When TiZrMnK₆O₄F₈ (space group C2/m, no. 12) is calculated with PBEsol+U, of the electrons alone, at long wavelengths, the refractive index n is 1.733 and the birefringence Δn is 0.276. We ran r2SCAN+rVV10 on K2Cu3Se3 (space group C2/m) and found that its transparency bandwidth above the lowest plasmon energy is 0.29 eV, its hyperbolic window width ΔE is 0.74 eV, its chroma √(a*² + b*²) is 0.0, its L* value is 49, its CIELAB red–green component is 0.00 and its b* is 0.0. We ran r2SCAN+U on ZnV2O6 (space group Pbcn) and found that its shear elastic modulus is 62 GPa and its Young's modulus is 166 GPa. When the magnesium gold hafnium sulfide MgAu₂HfS₄ (space group P2/m, no. 10) is calculated with HSE, the computed energy band gap is 1.6 eV. We ran r2SCAN, from the Fermi surface on intermetallic VRu (space group P4/nmm, no. 129) and found that its average plasma frequency is 5.37 eV. When the yttrium gallium oxide Y₃GaO₆ (space group R3̄, no. 148) (temperature: 300) is calculated with Boltzmann equation in PET-MAD, on a structure that the potential relaxed and DFT didn't, the mean phonon thermal conductivity κph at room temperature from the Peierls-Boltzmann equation with a learned interatomic potential is 8.56 W/(m·K), the lattice contribution to the thermal conductivity at room temperature, maximum over all directions (Boltzmann transport, machine-learnt potential) is 8.85 W/(m·K), the lowest directional lattice thermal conductivity at room temperature from the Boltzmann transport equation with a machine-learning interatomic potential is 7.96 W/(m·K), the κL anisotropy (max/min) at room temperature from the phonon BTE with an ML potential is 1.11, the average isotopically pure lattice thermal conductivity at room temperature (BTE, machine-learning potential) is 8.57 W/(m·K) and the average phonon broadening relative to mode frequency at room temperature from the BTE with a machine-learning force field is 2.00 %. When the (2-1-13) surface of Y6Sc7Te8Se6 (space group R-3) is calculated with r²SCAN, the specific surface energy is 0.5 J m-2. We ran r2SCAN+rVV10 on K₃SbTe₃ (space group P2₁3, no. 198) and found that its D_calc is 3.78 g/cm^3, its E_compound − E_competing phases is -56 meV per atom and its cohesion energy is 2.80 eV atom⁻¹.